Calculated properties

Bi3PtCa2 (space group R32) by HSE06 hybrid DFT => formation energy per atom -0.51 eV per atom
NiCo3Ta2 (space group R-3m) by r2SCAN meta-GGA => formation energy per atom -0.11 eV per atom
CuTiGeSi (space group P4/nmm) by DFT-LDA => formation energy per atom -0.46 eV per atom
Ti4B2PSe (space group P-6m2) by HSE06 hybrid DFT (remark: doubtful: it includes the strain energy of another functional's geometry) => formation energy per atom -0.99 eV per atom
ordered LiInS1.5Se0.5 (space group C2) by r2SCAN meta-GGA => formation energy per atom -1.12 eV per atom
Bi4O4TeS (space group Cmmm) by MACE-MPA-0 (machine-learned potential) => formation energy per atom -1.04 eV per atom
InGaAlAs3 (space group C2221) by HSE06 hybrid DFT => formation energy per atom -0.47 eV per atom
GeZr2C3 (space group P3m1) by r2SCAN meta-GGA => formation energy per atom -0.09 eV per atom
Ti4CSb2N (space group P-3m1) by r2SCAN meta-GGA => formation energy per atom -0.98 eV per atom
Ga2AlN3 (space group C2221) by DFT (PBEsol) => formation energy per atom -0.87 eV per atom
ZnCuIr2 (space group C2/m) by PET-OMat-S (machine-learned potential) => formation energy per atom -0.04 eV per atom
B3N2Sb (space group P3m1) by r2SCAN meta-GGA => formation energy per atom 0.12 eV per atom
NbSi4C5 (space group I-4) by vdW-DF3-opt1 => formation energy per atom -0.01 eV per atom
AgCsC2 (space group P4/mmm) by HSE06 hybrid DFT => formation energy per atom 0.33 eV per atom
V2MgO2F8 (space group C2/m) by r²SCAN+rVV10 => formation energy per atom -3.14 eV per atom
Ti3Nb3Pt2 (space group Pmm2) by MACE-MPA-0 (machine-learned potential) => formation energy per atom -0.54 eV per atom
AsSeBr (space group P6_3mc) by r²SCAN+D3(BJ) => formation energy per atom -0.38 eV per atom
Al2NiCo2 (space group R3m) by AM05 (remark: doubtful: it includes the strain energy of another functional's geometry) => formation energy per atom -0.35 eV per atom
ZnCd3Mg2Se6 (space group P-4m2) by PET-MAD-S 1.6 (machine-learned potential) => formation energy per atom -1.01 eV per atom
GaLaLi2O4 (space group I-42m) by GAM => formation energy per atom -2.17 eV per atom
Al2PdPt (space group Fm-3m) by PET-OMAD-S (machine-learned potential) => formation energy per atom -0.94 eV per atom
ordered Ga0.75Al0.25P0.25As0.75 (space group R3m) by HSE06 hybrid DFT => formation energy per atom -0.52 eV per atom
AgScS2 (space group P3m1) by r2SCAN meta-GGA => formation energy per atom -1.43 eV per atom
SnThNa2S4 (space group P2/m) by r²SCAN+SOC => formation energy per atom -1.53 eV per atom